crystal & symmetry & system & method & remark & theoretical band-gap energy [eV] \\
\hline
Pb$_{3}$SnI$_{8}$ & P2/m, no. 10 & freestanding sheet, 1 layer & PBE0@PBE & doubtful: the step to a band edge, which was taken from another method's bands, may not hold here & 3.59 \\
WMo$_{2}$Si$_{6}$ & C222, no. 21 & (001) facet, 19.7 Å film & HSE & - & 0.00 \\